Formula	Case	Functional	Remark	Result
interstitial-type O defect near the boundary of non-crystalline Al2O3 on non-crystalline InGa3Zn2O8	4.4 Å into the amorphous InGa3Zn2O8 from interface 1, bonded to 1 In + 2 O at charge +2, bonded to 1 Ga + 1 In + 1 Zn at charge -2, Fermi level at the VBM of amorphous InGa3Zn2O8, against O2 molecules	HSE06 hybrid DFT	one site in one model; not checked against measurements	ΔHf (q = 0) 0.92 eV
interstitial Si near the interface of SiO2 on Si(001) (model 3)	2.3 Å into the amorphous SiO2 from interface 1, bonded to 2 O + 2 Si at charge +2, bonded to 3 Si at charge -2, Fermi level at the VBM of Si, against Si	r2SCAN meta-GGA	one site in one model; its depth differs with its charge; not checked against measurements	ΔHf (q = -1) 2.70 eV; ΔHf (q = -2) 4.63 eV